First-principles data

At the WC level, Mg2Hg3Te5 (I-4m2) shows a ΔE_f of -0.41 eV/atom. At the hybrid DFT (HSE06) level, Cs₂Rb₂KCuAs₂ (R3̄m) shows a ΔE_f of -0.34 eV/atom. At the vdW-DF2 level, SrPdS (strontium palladium sulfide) (I4₁md) shows a ΔE_f of -1.36 eV/atom. According to PET-MAD-S 1.6 (machine-learned potential), Na2LaSbSe4 (P2/m) has a ΔE_f of -1.37 eV/atom. According to hybrid DFT (HSE06), HgGe₂SnSe₄ (Cmmm) (remark: doubtful: it includes the strain energy of another functional's geometry) has a ΔE_f of -0.17 eV/atom. At the DFT-PBEsol level, xenotime-type LuAsO₄ shows a ΔE_f of -2.42 eV/atom. At the DFT-PBEsol level, Co₃In₂ intermetallic (P4/mmm) shows a ΔE_f of 0.13 eV/atom. According to SCAN, MnReB₈ (manganese rhenium boride) (P2/m) (remark: doubtful: it includes the strain energy of another functional's geometry) has a ΔE_f of -0.12 eV/atom. According to hybrid DFT (HSE06), MnCu4S5 (I-4) (remark: doubtful: it includes the strain energy of another functional's geometry) has a ΔE_f of -0.27 eV/atom. At the optPBE-vdW level, InAu₂Al₂P₅ (indium gold aluminum phosphide) (C222₁) (remark: doubtful: it includes the strain energy of another functional's geometry) shows a ΔE_f of -0.15 eV/atom. At the MACE-MPA-0 (machine-learned potential) level, Cr₄AlN₃ (chromium aluminum nitride) (P6₃/mmc) shows a ΔE_f of -0.38 eV/atom. At the DFT-PBEsol level, NbNiSi (Imm2) shows a ΔE_f of -0.73 eV/atom.